Ca$_{4}$Fe$_{4}$P$_{4}$CN$_{3}$ (I4mm)
functional: GGA-PBEsol
volume per atom: 13.3 Å^3/atom

Ir$_{3}$S$_{8}$ (R$\bar{3}$)
functional: PET-MAD-S 1.6 (machine-learned potential)
volume per atom: 16.8 Å^3/atom